Simulation summary

| crystal | theory | remark | result |
|---|---|---|---|
| rock-salt LaBi(100)/orthorhombic Ba$_{5}$Sb$_{4}$(100) | r2SCAN+rVV10 with HSE06 band edges | this method failed a lab check: a barrier's change between two metals on one substrate | n-SBH 0.323 eV; p-SBH 0.391 eV |
| amorphous Al$_{0.6}$Si$_{0.4}$O$_{1.7}$ on top of GaN | r2SCAN with hybrid band edges | a learned potential made the glass; this method failed a lab check: barrier for electrons | band offset CBM(Al$_{0.6}$Si$_{0.4}$O$_{1.7}$) − CBM(GaN) 3.38 eV |
| P63/mmc PdTe(10-10) on P63/mmc LaSeF(10-12) | r2SCAN+rVV10 with HSE06 band edges | this method failed a lab check: a barrier's change between two metals on one substrate | n-SBH 1.06 eV; p-SBH 1.39 eV |
| hexagonal Mg(10$\bar{1}$1)/cubic TiPtGe(110) | r2SCAN+rVV10 with HSE06 band edges | this method failed a lab check: a barrier's change between two metals on one substrate | n-SBH 0.870 eV; p-SBH 0.635 eV |